DFT results

[r2SCAN+rVV10] FePdSb6 (space group C2/m): bulk elastic modulus = 92 GPa
[r²SCAN] Mo3Al2C (space group P4132): bulk elastic modulus = 232 GPa; vs measured: bulk modulus 221 GPa (β-Mn type, polycrystal, 298 K, Birch equation of state fit, B0' = 2.3, high-pressure synchrotron XRD)
[r2SCAN+rVV10] HfZrC2 (space group P4/mmm): bulk elastic modulus = 242 GPa
[r²SCAN] CaZn12 (space group I4/mmm): bulk elastic modulus = 82 GPa